| Crystal | Space group | Case | Theory | E_surf [J/m2] |
|---|---|---|---|---|
| Zr2N2O | C2/m | (100) facet, film 15.6 angstroms in thickness | SevenNet-0 (machine-learned potential) | 1.20 |
| Ni2In2Bi | P3m1 | (11-20) surface, 6.6 Å film | GGA-PBEsol | 0.80 |
| Ti6CoS2 | P-62m | (10-10) facet, film 11.6 angstroms in thickness | GGA-PBEsol | 1.64 |
| Zr3NbC2N2 | R-3m | (11-20) facet, film 4.8 angstroms in thickness | r2SCAN meta-GGA | 3.23 |